First-principles data

Hf9ZrInGa3C6Sb (P3m1, no. 156) by r2SCAN => shear modulus μ 97 GPa, Young's modulus E 237 GPa
Al6AsP5 (C2, no. 5) by r2SCAN+rVV10 => computed minimum direct band gap 1.82 eV